Calculations on Bi2SeO6 in Ccce with r2SCAN meta-GGA yield a CBM effective mass of 0.49 m₀.
Calculations on a sheet of Ag2TeCl6 in R-3 (1 layer) with PBEsol+D3(BJ) yield a CBM effective mass of 0.97 m₀.
With MS1, we obtain for LuCuO2 in R-3m a CBM effective mass of 0.66 m₀.
Calculations on CsSbF$_4$ in C2, monoclinic with r2SCAN+D3(BJ)-ATM yield a CBM effective mass of 1.27 m₀.